Simulation summary

We ran r²SCAN with independent particles and HSE06's gap, at long wavelengths on ZnSb2O4 (zinc antimonite) (P42/mbc) and found that its long-wavelength birefringence in the independent-particle approximation is 0.057 and its index of refraction n(λ → ∞) at the independent-particle level is 2.08.
We ran r²SCAN+rVV10 on the (311) surface of Be3H2F4 (C2) and found that its specific surface energy is 0.77 J/m².
When RbSnBi (P63mc) is calculated with r²SCAN, the high-frequency dielectric constant ε∞ (r2SCAN) is 14.38.
We ran HSE06 on Re6IrB3 (P63mc) and found that its computed energy gap is 0.00 eV.
We ran Boltzmann equation in r²SCAN on ScTa3S6 (P63/mcm) (temperature: 300) (remark: without scattering by electrons) and found that its average lattice thermal conductivity at 300 K (r2SCAN) is 22.5 W/mK, its r2SCAN BTE phonon thermal conductivity κph in the direction of poorest heat conduction at 300 K is 8.10 W/mK and its lattice thermal conductivity anisotropy ratio κ_max/κ_min at 300 K (BTE, r2SCAN) is 3.67.
When Cu2SiTe3 (Cc) (temperature: 600, bands: hse06, carriers: electrons, doping: 19) is calculated with r²SCAN's bands fitted to HSE06's (with spin-orbit coupling), the electronic band gap used (HSE06 hybrid functional, spin-orbit effects included) is 0.67 eV.
When LuBiTeO6 (P212121) is calculated with HSE06, the computed minimum direct band gap is 4.67 eV.
When L10 MnIr (P4/mmm) is calculated with r²SCAN, the G is 151 GPa and the Young's modulus is 370 GPa.
We ran r²SCAN on SrCaCo2N2 (P4/mmm) and found that its net spin moment is 0.00 μ_B/atom.
When ScHf4N4 (I4/m) is calculated with r²SCAN, the bulk modulus B is 222 GPa.
When Be2PN3 (Cmc21) is calculated with r²SCAN+rVV10, the net spin moment is 0.00 μ_B/atom.
When Y3Te2Se (P-3m1) is calculated with r²SCAN, the bulk modulus B is 70 GPa.